DFT results

| formula | case | theory | remark | result |
|---|---|---|---|---|
| otherwise H-covered Si(110) | reaction Si3H8(g) → Si3H7* + H* (dissociative adsorption) at two bonded surface atoms (bare Si and bare Si), 1.25 nm² cell | r2SCAN+rVV10 | so low a frequency is only rough | lower limit on νi of the TS imaginary mode 141 1/cm |
| hydroxylated (0001) surface of α-quartz SiO2 with 9.7 geminal Si-OH groups per nm² | etch step (*O)Si(OH)3 + H2O(g) + H2O(g) → *OH + H2O(g) + Si(OH)4(g) (H2O breaking the last Si-O back bond, with a second H2O as the proton's relay; once the site has reacted with 1 H2O), periodic slab with a lateral area of 1.44 nm² | r2SCAN+rVV10 | - | lower limit on the imaginary-mode frequency νi at the saddle point 528 1/cm |